Computed values

Q: What does rVV10 give for Fe substituting for Mo in α-MoO3 [Pnma] (12.5% Fe)?
A: The net spin moment of the cell is 2 μB and the largest spin moment on one atom is 1.152 μB.

Q: What does r2SCAN meta-GGA give for substitutional Zn in hcp Ni (1 out of 36) (remark: doubtful)?
A: The net spin moment of the cell is 22.65 μB.

Q: What does DFT-LDA give for a neutral Mn antisite on the Cl site in HMnOCl [Cmc2_1] (32 atoms per supercell)?
A: The net spin moment of the cell is 4 μB and the largest spin moment on one atom is 4.798 μB.

Task: estimate the HSE06 hybrid DFT result for As substituting for Se in Bi2S2Se [Immm] (20% As).
Answer: net spin moment of the cell 1 μB and largest spin moment on one atom 0.401 μB